LC-ωPBE-D3(BJ)/SMD//B3LYP-D4 with no outer waters predicts that the aqueous conversion of [Ru(C2H7NO)2(H2O)2]²⁺ (octahedral, singlet, ligand bound by 2 alcohol OH and 2 amine N, protonated at coordinated alcohol O ×2) to [Ru(C2H7NO)2(H2O)4]²⁺ (octahedral, singlet, ligand bound by 2 amine N, protonated at alcohol O ×2) (balanced by liquid water; ligand, in any protonation state: ethanolamine) (remark: not checked against measurements) has a standard Gibbs energy change at 25 °C of 44.4 kJ/mol.